Computed values

shorted Al0.67Sc0.33N thin-film capacitor (wurtzite structure, (0001) orientation) with WN(0001) electrodes terminated by tungsten, 8 cation planes thick, ordered alloy with zigzag chains of the rarer cation, NiAs-type WN strained to fit the film, abrupt single-domain model by RPBE on r2SCAN+rVV10 geometries (remark: the same calculation in HSE06 missed its lab check) → conduction-band offset from the electrode Fermi level (P away from the interface) 0.50 eV, conduction-band offset from the electrode Fermi level (P toward the interface) 1.38 eV, Φp (P pointing away from the interface) 2.51 eV, p-type Schottky barrier with polarisation pointing towards the interface 1.63 eV
amorphous In-Ga oxide (In:Ga = 2:1), O atom (bonded to 3 In and 1 Ga at 2.04 to 2.24 Å), defect-free, quenched sample 2 by HSE06 on r2SCAN geometries (remark: such values missed their lab check; a learned potential made the glass; the sign means little, as η is near 1) → ¹⁷O quadrupolar coupling constant C_Q 2.39 MHz